Simulation summary

chalcopyrite CGSe in I4̄2d, under an applied pressure of 6 GPa / PBEsol (remark: without LO-TO splitting) / highest zone-center phonon frequency: 279 cm-1; vs measured: CuGaSe2 (chalcopyrite, I-42d) at ambient pressure: highest zone-centre phonon 273 cm⁻¹ (single crystal, E mode, Raman)
TiSnSSe3, sheet, -2% uniaxial strain along a shortest lattice vector / PBE (remark: without LO-TO splitting) / highest zone-center phonon frequency: 343 cm-1